Calculated properties

O interstitial near the amorphous HfO2/amorphous InGaZnO4 interface, 1.1 Å into the amorphous HfO2 from interface 2, bonded to 1 Hf + 1 O + 1 Zn at charge +2, bonded to 3 Hf at charge -2
functional: HSE
remark: one site in one model; its depth differs with its charge; this method missed its lab check
+2/0 trap level above the valence band edge of amorphous InGaZnO4: 1.18 eV
Ec − E(+2/0), amorphous InGaZnO4: 1.44 eV
+2/0 trap level above the valence band edge of amorphous HfO2: 0.68 eV
Ec − E(+2/0), amorphous HfO2: 4.87 eV

O vacancy with added N near the amorphous Al2O3/amorphous InGaZnO4 interface, 1.5 Å into the amorphous InGaZnO4 from interface 1
functional: HSE
remark: one site in one model; the passivant doesn't stay bonded at the defect; the defect moves or rebonds away from this site; a nearby site is lower; a lower state of another sort isn't counted; includes a wider rearrangement of the stack; its depth differs with its charge; this method missed its lab check
+5/+4 trap level above the valence band edge of amorphous InGaZnO4: 1.59 eV

In_Si close to the interface of the a-SiO2/a-InGaZnO4 heterostructure, model no. 2, 3.0 Å into the amorphous SiO2 from interface 1, at a site bonded to 4 O
functional: HISS
remark: one site in one model; a metastable level in HSE06; the same calculation in HSE06 missed its lab check
0/-1 trap level above the valence band edge of amorphous InGaZnO4: 1.28 eV